1. 4H-SiC, under biaxial strain of +1.2% in the (0001) plane: DFT-PBE lattice constant a 3.131 Å, lattice constant c 10.11 Å, density 3.104 g/cm³, mean distance to the nearest neighbour 1.904 Å, shortest distance from Si to its first shell of neighbours 1.901 Å, longest distance from Si to its first shell of neighbours 1.913 Å; vs measured: unstrained SiC (4H, P63mc): a = 3.08 Å (may contain about 1 at% Al, X-ray diffraction), density = 3.2 g/cm³
2. trigonal ScGe₂SbTe₅ (P3m1), under biaxial strain of +1% in the (0001) plane: rev-vdW-DF2 lattice constant a 4.258 Å, lattice constant c 16.91 Å, density 5.941 g/cm³, mean distance to the nearest neighbour 2.940 Å, shortest distance from Ge to its first shell of neighbours 2.916 Å, longest distance from Ge to its first shell of neighbours 3.116 Å
3. cubic PbSe (Fm-3m), at a pressure of 4 GPa: DFT-PBEsol lattice constant a 5.974 Å, density 8.917 g/cm³, mean distance to the nearest neighbour 2.987 Å, mean distance from the Se site to its 6 nearest neighbours 2.987 Å; vs measured: PbSe (Fm-3m) at ambient pressure: a = 6.147 Å (300 K); PbSe (rock salt, Fm-3m) at ambient pressure: density = 8.3 g/cm³ (300 K)
4. HfGeO4 (Cmmm): DFT-PBEsol lattice constant a 6.499 Å, lattice constant b 6.627 Å, lattice constant c 3.043 Å, density 7.984 g/cm³, mean distance to the nearest neighbour 1.937 Å
5. TaSi2CGe2 (P3m1), -4.5% biaxial strain in the (0001) plane: DFT-PBE lattice constant a 3.378 Å, lattice constant c 20.50 Å, density 6.463 g/cm³, mean distance to the nearest neighbour 2.160 Å, shortest distance from C to its first shell of neighbours 1.924 Å, longest distance from C to its first shell of neighbours 2.059 Å
6. CdZnSSe (P3m1): DFT-PBE lattice constant a 4.108 Å, lattice constant c 13.59 Å, density 4.831 g/cm³, mean distance to the nearest neighbour 2.467 Å
7. monoclinic Pd₃Pt₅Si₈ (Pm), [001] axis strained uniaxially by +2%: DFT-PBEsol lattice constant a 5.531 Å, lattice constant b 3.531 Å, lattice constant c 12.17 Å, density 10.61 g/cm³, mean distance to the nearest neighbour 2.426 Å, shortest distance from Pt to its first shell of neighbours 2.417 Å
8. SbTe (P-3m1): DFT-PBEsol lattice constant a 4.297 Å, lattice constant c 23.32 Å, density 6.663 g/cm³, mean distance to the nearest neighbour 3.019 Å, shortest distance from Sb to another atom 2.929 Å; vs measured: a = 4.26, c = 23.9 Å (BiSe type)